First-principles data

TiO$_{2}$ [P4$_{2}$/mnm] (rutile-type structure, in shear on (010) along [001], other stresses relaxed) was studied in r²SCAN (remark: not checked against measurements; in r2SCAN an instability sets in before the peak), where its engineering shear strain at the peak stress equals 33.4 %. Ru [P6$_{3}$/mmc] (in shear on (10-11) along [-12-10], other stresses relaxed) was studied in RPBE (remark: not checked against measurements; in r2SCAN an instability sets in before the peak), where its engineering shear strain at the peak stress equals 18.8 %. IrO$_{2}$ [P4$_{2}$/mnm] (rutile-type structure, in shear on (110) along [001], other stresses relaxed) was studied in r²SCAN (remark: not checked against measurements; in r2SCAN an instability sets in before the peak), where its engineering shear strain at the peak stress equals 33.9 %. Ni$_{3}$Sn$_{4}$ [C2/m] (Ni3Sn4-type structure, axes b < c < a, β = 105°, in shear on (001) along [010], other stresses relaxed) was studied in r²SCAN (remark: not checked against measurements), where its engineering shear strain at the peak stress equals 17 %.